DFT results

| Compound | Space group | expt. | Functional | Formation enthalpy [eV atom⁻¹] |
|---|---|---|---|---|
| VMn₂Pd₃ | Amm2, no. 38 | - | r2SCAN | -0.33 |
| monoclinic Y₂O₃ | C2/m, no. 12 | Y2O3 (C): formation enthalpy -1905.3 kJ/mol (298 K) | r²SCANh | -3.86 |